compound	space group	case	method	remark	result
methylated amorphous SiO2 (a model of SiOCH), with 2.8 Si-CH3 and 1.4 OH per nm²	-	reaction O-H* + Ru(EtCp)2 → O-Ru(EtCp)* + EtCpH (Ru(EtCp)2 = bis(ethylcyclopentadienyl)ruthenium) at a full inhibitor layer of (tert-butyl)(dimethylamino)dimethylsilane (bound by SiMe2(tBu)(NMe2) + H* → SiC6H15* + C2H7N; 0.7 per nm²), 1.45 nm² cell, gas at 10 Pa	transition-state theory on HSE06-D3(BJ)//r2SCAN+rVV10	not checked against measurements; one patch of a glass that a learned potential made; the slab may have a lower form; with estimated vibrations	Arrhenius activation energy for reaction from the adsorbed state (250 °C) 2.67 eV; log10 of the forward rate constant from the adsorbed state (s⁻¹) at 250 °C -12.5; common logarithm of the rate coefficient for the reverse process (per second) at 250 °C 8.2; Arrhenius-form activation energy for release of the gaseous product from the surface at 250 °C 1.17 eV; log10 of the desorption rate constant of the gaseous product in s⁻¹ at 250 °C 8.0; base-10 logarithm of the reactive sticking coefficient, 250 °C -23.5
cobalt	Fm-3m	free-standing 0.61 nm diameter [110] nanowire, 7 atoms/cell, 300 K, I ∥ wire axis	RPBE on rescaled PBEsol geometries	not checked against measurements; a lower magnetic state may have been missed	ballistic conductance 7.67 G₀; Sharvin conductance per unit area 1.90 ×10¹⁵ S/m²; Sharvin conductance per unit area relative to the bulk value 1.19; conductivity relative to bulk at the same constant relaxation time 1.12; ratio of majority-spin to total ballistic conductance 39 %
α-AlF<sub>3</sub>(01-12) carrying one AlF<sub>3</sub> adspecies	-	reaction Al* + 3 F* + SiH4(g) → AlHF2(g) + SiH3F(g) at the added Al atom (originally bonded to 5 F), 1.92 nm² supercell	rev-vdW-DF2//r2SCAN+rVV10	r2SCAN+rVV10 missed its lab check on which materials etch	overall energy of reaction per atom etched 3.27 eV
aluminum nitride	-	Zr interstitial migration, path: the lowest for long-range travel within one plane, charge +2	DFT (PBEsol)	not checked against measurements	minimum eigenvalue of ΔP<sub>ij</sub> = P<sub>ij</sub>(saddle) − ⟨P<sub>ij</sub>(ground state)⟩, averaged over orientations, P being the elastic dipole tensor (positive for expansion) -7.8 eV; ΔP<sub>2</sub> (ΔP<sub>1</sub> ≤ ΔP<sub>2</sub> ≤ ΔP<sub>3</sub>), principal values of the saddle-point elastic dipole minus the orientation-averaged ground-state dipole, positive = expansive -4.1 eV; largest principal value of the saddle-point elastic dipole tensor relative to the orientationally averaged ground-state dipole tensor (positive for lattice expansion) 1.5 eV
CHCHCHCHCC* + O* → CCHCHCHCC* + OH* step on the (111) surface of Mo	-	-	r2SCAN+rVV10//rev-vdW-DF2	the same calculation in rev-vdW-DF2 missed its lab check	activation barrier with respect to the separately adsorbed reactants 0.71 eV
(2×2)-O_hcp/Ru(0001) at θ_O = 0.25	-	N atom (bonded to 2 C and Zr, and to Ru of the surface; one of 2 alike) of intact adsorbed Zr(NMe2)4, 0.99 nm⁻² coverage	PBEsol ΔSCF on r2SCAN+rVV10 geometries	not checked against measurements	N 1s core-level shift with respect to N bound to 2 C and Zr in gaseous TDMAZ after adding the adsorbate-free surface's work function 0.04 eV
the gas-phase reaction MoF2(OH)3 → MoF2(OH)2 + OH	-	-	a collision-limit estimate on ωB97M-V//PBE0-D3(BJ)	not checked against measurements	log10 of an upper bound on the high-pressure rate constant in s⁻¹ at 200 °C -17.6; log10 of an upper bound on the high-pressure rate constant in s⁻¹ at 300 °C -11.3; log10 of an upper bound on the high-pressure rate constant in s⁻¹ at 400 °C -6.8
silicon	-	interstitial O atom, most favourable atomic arrangement for each defect charge	DD-r2SCAN	-	lowest principal value of the force dipole tensor at defect charge q = 0 (positive when it dilates the crystal) 2.4 eV; intermediate eigenvalue of the elastic dipole tensor in charge state 0 (positive for lattice expansion) 2.4 eV; elastic dipole tensor, max. principal value (q = 0, > 0 for expansion) 18.0 eV
amorphous mixed oxide of indium, gallium and zinc in the atomic proportions 1:3:2	-	Ga atom (bonded to 4 O; 3.05 Å from the defect) at an O vacancy holding two H (charge +2; as one H on metal and a hydroxyl; the missing O was bonded to 1 Ga and 3 Zn; nearest metals Ga at 1.7 Å, Zn at 2.1 Å, Zn at 2.2 Å, Zn at 2.7 Å and Ga at 3.0 Å)	r2SCAN meta-GGA	not checked against measurements; a learned potential made the glass; includes a lasting rearrangement of the glass; without the cell's charged background, about 0.2 eV higher per unit of positive charge; with the core hole its sign may differ	ΔE<sub>B</sub>(Ga 1s, initial state) with respect to the pristine-film Ga average 0.09 eV; initial-state Ga 1s core-level binding energy shift relative to the same atom in the defect-free structure 0.22 eV
zinc-blende SiGe	-	interstitial Fe atom, an ordered alloy, charge 0, spin 1, about Td symmetry, nucleus: Ge with 4 Si at 2.39 to 2.42 Å and 1 Fe at 2.80 Å, 2.8 Å from the atom with the most spin, mean of 6 alike	DD-PBE0 on HSE06 geometries	-	∫(ρ↑ − ρ↓) dV over the atom's Voronoi cell -0.022 electrons
gaseous HfCl4(OH2)	-	name: aquatetrachlorohafnium	binary-encounter-Bethe (BEB) theory on Hartree-Fock orbitals with an ωB97M-V threshold	not checked against measurements; Hartree-Fock's electronic state may differ from DFT's	⟨σ<sub>ion</sub> v⟩ for Maxwellian electrons at kT_e = 2 eV 2.5e-16 m³/s; ⟨σ<sub>ion</sub> v⟩ for Maxwellian electrons at kT_e = 3 eV 2.7e-15 m³/s; ⟨σ<sub>ion</sub> v⟩ for Maxwellian electrons at kT_e = 5 eV 2.1e-14 m³/s; ⟨σ<sub>ion</sub> v⟩ for Maxwellian electrons at kT_e = 10 eV 1.2e-13 m³/s
amorphous InZnO_x (In/Zn = 1/1)	-	O atom (bonded to 1 In and 3 Zn; 3.02 Å from the defect) at an O vacancy (charge 0; the missing O was bonded to 3 In and 1 Zn; nearest metals Zn at 1.8 Å, In at 2.0 Å, In at 2.5 Å, In at 2.7 Å and Zn at 2.8 Å)	r2SCAN meta-GGA	such values missed their lab check; a learned potential made the glass	¹⁷O QCC (C_Q) 4.03 MHz; EFG asymmetry parameter η 0.23